Computed values

When SrHfO₃/BaSnO₃, coherently strained to (001)-oriented BaSnO₃ is calculated with a dielectric-dependent hybrid with spin–orbit coupling, the valence band discontinuity ΔEv (positive if higher in the first layer) is 0.031 eV, the calculated bandgap of the first layer is 6.383 eV and the calculated bandgap of the second layer is 3.031 eV. When bixbyite-structured Sc₂O₃(110) with an In(101) overlayer is calculated with r2SCAN+rVV10, the interfacial spacing d is 2.31 Å.